Within transition-state theory on rev-vdW-DF2//r2SCAN+rVV10, diethylzinc adsorbed on a full inhibitor layer of aniline (bound by aniline + OH* → C6H6N* + H2O; 4.2 per nm²), less one molecule per cell, on amorphous HfO2 film surface with an areal OH density of 6.7/nm² (10 Pa gas pressure, 1.19 nm² cell) (remark: not checked against measurements; one patch of a glass that a learned potential made; with estimated vibrations) is found to have a log10 of the equilibrium fractional coverage by the intact molecule at 250 °C, ignoring reactions of -8.3.